Simulation summary

| formula | symmetry | case | functional | remark | result |
|---|---|---|---|---|---|
| TiMnRuAl | F-43m | (110) surface, 6.3 Å film | GGA-PBEsol | - | magnetic moment 0.59 μB per atom |
| TiNiSi<sub>4</sub> | C2/m, monoclinic | neutral B at an interstitial site, pure-element reservoirs, 36-atom supercell | PET-OMat-S (machine-learned potential) | - | defect formation energy 0.56 eV |
| TaCu2Al | P4mm | - | HISS | - | computed band gap E<sub>g</sub> 0.00 eV |
| Zr<sub>3</sub>TiVN<sub>5</sub> | Imm2, orthorhombic | (010) slab, 8.9 Å thin film | GGA-PBEsol | not the ground state; doubtful | work function 2.63 eV |
| SrBeAsH | P3m1, trigonal | neutral As vacancy defect, calculated in a cell of 36 atoms | HSE | doubtful | total spin magnetic moment of the cell 0.500 μB; maximum local spin moment 0.035 μB |
| CaMg<sub>2</sub>ZnN | P4/mmm, tetragonal | - | PET-MAD-S 1.6 (machine-learned potential) | - | K<sub>0</sub> 66 GPa |
| MoCuAl<sub>4</sub> | P4/mmm, tetragonal | W-for-Mo substitution, 1/4 substitution | HSE03 | - | density of states within about 0.4 eV of the Fermi energy 0.414 states/eV per atom |
| Ag<sub>5</sub>Al<sub>7</sub> | P2/m, monoclinic | - | GGA-PBEsol | - | density of states within about 0.4 eV of the Fermi energy 0.336 states/eV per atom |
| HfZr<sub>2</sub>CN<sub>2</sub> | I4/mmm, tetragonal | (110) slab, 6.9 Å thin film | r²SCAN | - | γ<sub>surf</sub> 1.66 J m⁻² |
| Ta<sub>3</sub>Al<sub>2</sub>C | P4<sub>1</sub>32, cubic | B-for-C substitution, 1/4 substitution | LDA | - | substitution energy 0.61 eV |
| SrCa3Sc2Ag8Ge6 | Fmm2 | - | GGA-PBEsol | - | heat of formation -0.37 eV atom⁻¹ |
| Co<sub>2</sub>PtSi<sub>2</sub> | P4/mbm, tetragonal | (100) slab, 9.9 Å thin film | GGA-PBEsol | - | density of states within about 0.2 eV of the Fermi energy 0.698 states/eV per atom; spin polarisation near the Fermi level 0.18 %; maximum local spin moment 0.705 μB |
| Al<sub>4</sub>NP<sub>3</sub> | R3m, rhombohedral | As-for-P substitution (site 3 of 3), 1/12 substitution | r2SCAN-L | doubtful: it includes the strain energy of another functional's geometry | substitution energy 0.52 eV |
| ScAgSnS<sub>3</sub> | Cmcm, orthorhombic | (010) slab, 20.5 Å thin film | GAM | doubtful: it includes the strain energy of another functional's geometry | γ<sub>surf</sub> 0.12 J m⁻² |
| Mn3Ni2 | P4/mmm | - | r2SCAN+rVV10 | - | magnetic moment 2.64 μB per atom |
| Sc<sub>2</sub>Au<sub>4</sub>ZnGa | R-3m, rhombohedral | (10-10) slab, 5.3 Å thin film | r²SCAN | - | mean nearest-neighbor separation 2.648 Å; distance between the top and bottom atomic planes of the slab 3.900 Å; shortest nearest-neighbor distance 2.619 Å |
| FeCoP<sub>4</sub> | P2/m, monoclinic | neutral Co vacancy defect, pure-element reservoirs, 24-atom supercell | GGA-PBEsol | - | defect formation energy 3.63 eV |
| CaZn<sub>2</sub>Sn<sub>2</sub> | I4/mmm, tetragonal | (100) slab, 6.7 Å thin film | GGA-PBEsol | - | computed band gap E<sub>g</sub> 0.00 eV |
| ordered CdS<sub>0.2</sub>Te<sub>0.8</sub> | Cm, monoclinic | Li-for-Cd substitution (site 1 of 5), 1/15 substitution | SevenNet-l3i5 (machine-learned potential) | - | substitution energy -0.64 eV |
| Ni<sub>3</sub>AgSn<sub>2</sub>Bi | Cm, monoclinic | (010) slab, 8.3 Å thin film | r²SCAN | - | γ<sub>surf</sub> 0.93 J m⁻² |
| V<sub>5</sub>Cr | Cmmm, orthorhombic | (100) slab, 10.4 Å thin film | MS-PBEl | doubtful: it includes the strain energy of another functional's geometry | γ<sub>surf</sub> 2.77 J m⁻² |
| Ag<sub>2</sub>CuAl<sub>4</sub> | Imm2, orthorhombic | - | GGA-PBEsol | - | Debye temperature from elastic wave velocities 304.8 K |
| MgYPd | Pnma | (001) surface, 4.3 Å film | r²SCAN | - | work function 2.62 eV |
| BaNiO3 | P63mc, No. 186 | Ga substitutional on Ni (Ga_Ni), 1 out of 6 | r²SCAN | - | computed largest gap near E<sub>F</sub> 1.714 eV; computed HOMO-LUMO energy gap ΔE<sub>HL</sub> 0.000 eV |